silicon (100) surface in the 2×1 reconstruction with one hydrogen atom bonded to each dimer atom, O atom (bonded to 2 Si of the surface) of reacted RuO4 (split into O2Ru (on Si) and 2 × O (on Si)), at a coverage of 0.85/nm² / PBEsol ΔSCF on r2SCAN+rVV10 geometries (remark: its lab check passed, but had no case like this; other products may be lower) / core-level O 1s binding energy (from the vacuum level of the adsorbate-free surface, calibrated to one measured line): 535.86 eV
F-43m InP containing 6.1×10²⁰ cm⁻³ of Sn_In defects (3.12% of In sites), neutral dopants in a periodic supercell, lattice constants fixed at the undoped r2SCAN+rVV10 values, without SOC / r²SCAN (remark: the same calculation in HSE06 missed its lab check) / theoretical change in the band gap (undoped host with as many electrons in jellium): -0.010 eV
bare Cu(111), reaction [C6H13S]* + Ru(EtCp)2 → EtCp* + [C6H13S]Ru(EtCp) (Ru(EtCp)2 = bis(ethylcyclopentadienyl)ruthenium) at a full inhibitor layer of hexanethiol (bound by HexSH → C6H13S* + ½ H2; 6.1 per nm²), 1.48 nm² cell, gas at 10 Pa / transition-state theory on rev-vdW-DF2//r2SCAN+rVV10 (remark: not checked against measurements; a structure isn't fully relaxed; an inhibitor lifts off the surface, over an unknown barrier; from a constrained structure, not a true saddle; its electronic state is in doubt; the final products' energy is unknown; with estimated vibrations) / log10 of the net rate per site in s⁻¹, ignoring competing reactions (150 °C): -75.2 / log10 of the net rate per site in s⁻¹, ignoring competing reactions (250 °C): -60.9 / log10 of the net rate per site in s⁻¹, ignoring competing reactions (350 °C): -51.2
hydroxylated anatase TiO2(001) carrying 4.7 singly coordinated OH per nm², etch step *Ti + *OH + HF(g) + H2O(g) → *Ti-F + H2O(g) + H2O(g) (HF turning OH into H2O, with H2O as the proton's relay), periodic surface cell, 1.28 nm² in area / r2SCAN+rVV10 (remark: other bonds change too) / zero-point correction to the reaction energy (from the separated reactants to the separated products): 0.01 eV
Hg2Cd (space group I4/mmm, #139), r2SCAN-optimized geometry / r²SCAN (remark: the lattice has imaginary phonons at 295 K in one or more functionals) / mean Fermi velocity: 14.2 ×10⁵ m/s
rutile MgF2 (space group P42/mnm), Cu on Mg's site / DD-RSH-CAM (remark: this charge state isn't settled) / distance from the Cu atom to its nearest neighbour, F (charge -3): 2.30 Å / displacement of the Cu atom from the lattice site (charge -3): 1.48 Å
an O vacancy near the interface of monoclinic HfO2(001) on amorphous SiO2, 0.2 Å into the monoclinic HfO2 from interface 1 / r²SCAN (remark: one site in one model; one charge is only metastable; a lower electronic state wasn't relaxed; the same calculation in HSE06 missed its lab check) / transition level above valence band of monoclinic HfO2 (-1/-2): 4.79 eV
amorphous In-Ga-Zn oxide (In:Ga:Zn = 1:1:2), Ga atom (bonded to 4 O; 2.64 Å from the defect) at an O vacancy holding one H (charge +1; as H on metal; the missing O was bonded to 1 Ga and 2 Zn; nearest metals Zn at 1.7 Å, Zn at 1.8 Å, Ga at 2.6 Å, Zn at 3.1 Å and Ga at 3.2 Å) / r²SCAN (remark: not checked against measurements; a learned potential made the glass; without the cell's charged background, about 0.2 eV higher per unit of positive charge; with the core hole its sign may differ) / initial-state Ga 1s binding-energy shift (relative to its element's mean in the defect-free film): 0.25 eV / initial-state Ga 1s binding-energy shift (relative to the same atom without the defect): 0.52 eV
hydroxylated monoclinic HfO2 (-111) facet with 2.3 terminal OH and 2.3 μ-OH groups per nm², C atom (bonded to 3 H and Ga; C-Ga 1.99 Å; one of 2 alike) of intact adsorbed GaMe3, at a coverage of 0.76/nm² / r2SCAN on r2SCAN+rVV10 geometries / Bader charge of C (ground state): -0.49 e / Bader charge of C (with the core hole, counting its charge): -1.23 e / adsorbate's gain of Bader electrons with the core hole (which overstates the charge transfer): 0.13
anatase-type TiO2 doped with 2 Ti-site V and 2 O-site N per 8 formula units, most favorable arrangement found, no external stress / LDA (remark: the same calculation in r2SCAN+rVV10 missed its lab check; these methods wrongly put other TiO2 phases below rutile) / energy relative to the rutile phase: -50.0 meV per formula unit
Σ25 (430)[001] symmetric tilt grain boundary in CsCl-type IrAl / r²SCAN (remark: not checked against measurements; a lower structure may exist; may depend on the cell's size) / work of separation: 3.03 J/m²
the gas-phase ion-pair formation e⁻ + SeCl(NMe2) → Se(NMe2)⁺ + Cl⁻ + e⁻ / PBE0-D3(BJ)//ωB97X-D3(BJ) (remark: not checked against measurements) / thermochemical threshold energy at 0 K: 6.85 eV
amorphous InGaZnO4 with 6.9 OH per nm², reaction O-TaCl4* + H2O → O-TaCl3(OH)* + HCl (co-reactant's ligand exchange; following O-H* + TaCl5 → O-TaCl4* + HCl; the grafted Ta is bonded to one O and one OH of the surface), 1.16 nm² cell / r2SCAN+rVV10 (remark: this method missed its lab check on barriers; a higher saddle may lie on the way; one patch of a glass that a learned potential made) / transition-state energy (relative to the separated reactants): 0.09 eV / reverse barrier (from an intermediate): 0.46 eV
parallel-stacked bilayer MoSe2 in AbA AbA registry, 2 GPa out-of-plane compression, bottom-to-top site notation, anions capitalized / rev-vdW-DF2 (remark: not checked against measurements; sensitive to the choice of valence shells) / energy (enthalpy) relative to AbA BcB stacking: 148.05 meV per unit cell / interlayer spacing between the facing atomic planes: 3.546 Å
the Σ11 (441)/(-2-25)[1-10] asymmetric tilt grain boundary in bcc W / RPBE (remark: not checked against measurements) / work of separation: 4.22 J/m²
bimolecular gas-phase insertion step SiH2 + CrO2Cl2 → CrO2(SiH2Cl)Cl / ωB97X-D3(BJ) / Cr-Cl distance (reacting bond in the first reactant): 2.11 Å / Cr-Cl Mayer bond order (reacting bond in the first reactant): 1.05 / Hirshfeld charge on the Cr in the first reactant: 0.70 e